Calculated properties

[r2SCAN meta-GGA] amorphous InGaZnO4 quenched at 270 K/ps, O atom (bonded to 2 In, 1 Ga and 1 Zn; 3.74 Å from the defect) at an O vacancy holding one H (charge -1; as H on metal; the missing O was bonded to 1 In, 1 Ga and 2 Zn; nearest metals Zn at 1.7 Å, Zn at 1.8 Å, Ga at 1.8 Å, In at 2.6 Å and Zn at 3.3 Å) (remark: not checked against measurements; a learned potential made the glass; it may ionize in a larger cell; metals trap two of the electrons, and in HSE06 such forms are almost never as stable as charge +1; without the cell's charged background, about 0.2 eV higher per unit of positive charge; with the core hole its sign may differ): initial-state O 1s core-level binding energy shift relative to the O average in the defect-free film = 0.11 eV, ΔE_B(O 1s, initial state) with respect to the same site in the defect-free cell = 0.06 eV